Calculated properties

Within r²SCAN, PdSmKO₃ [C2/m, monoclinic] is found to have a formation energy of -2.19 eV per atom.

PaSbTe [P4/nmm, tetragonal] was studied in r2SCAN+rVV10, where its formation energy equals -0.87 eV per atom.

In experiments on Ag4GeS4 (phase not stated), the formation enthalpy is -235 kJ/mol (298 K, EMF). Within GGA-PBE, Ag₄GeS₄ [I4̄, tetragonal] is found to have a formation energy of -0.16 eV per atom.

PdHfSi [Pnma, orthorhombic] was studied in r²SCAN, where its formation energy equals -0.98 eV per atom.

Ta₂Ti₂K₄O₁₁ [Cm, monoclinic] was studied in r2SCAN+U, where its formation energy equals -2.91 eV per atom.

Au2SiS4 [C2/m] was studied in r2SCAN+rVV10, where its formation energy equals -0.32 eV per atom.

CoMn2F6 [Immm] was studied in r2SCAN+U, where its formation energy equals -2.72 eV per atom.

Ba3P14 [Pm] was studied in r2SCAN+rVV10, where its formation energy equals -0.54 eV per atom.

Nowotny–Juza lithium zinc arsenide was studied in r²SCAN, where its formation energy equals -0.53 eV per atom.

VKN₂ [P4/nmm, tetragonal] was studied in r2SCAN+rVV10, where its formation energy equals -0.95 eV per atom.

aluminum fluoride oxide [P31m, trigonal] was studied in r2SCAN+D4, where its formation energy equals -3.44 eV per atom.

Within r²SCAN, CuPt₃Li₂ [P6₃/mmc, hexagonal] is found to have a formation energy of -0.47 eV per atom.

Experimentally, HgTe (F-43m) has a formation enthalpy of -33.9 kJ/mol (298 K). Within r2SCAN+D4, rock-salt HgTe [Fm-3m] is found to have a formation energy of -0.06 eV per atom.

IrBiF₆ [R3̄, rhombohedral] was studied in r²SCAN, where its formation energy equals -1.98 eV per atom.

Experiment gives Fe2O3 (R-3c) a formation enthalpy of -825 kJ/mol (dehydrated at 400 C). Fe2O3 [C2] was studied in r²SCAN, where its formation energy equals -1.65 eV per atom.

Within r²SCAN, CoFe₄B₂P [I4/mcm, tetragonal] is found to have a formation energy of -0.26 eV per atom.